Computed values

formula; symmetry; system; theory; calculated lowest direct bandgap [eV]
BiSbS3; Cm, monoclinic; two-dimensional (2D) nanosheet, 1 layer; r2SCAN+rVV10; 1.653
AlB2P2Sb; P3m1, trigonal; -; HSE06@PBE; 1.271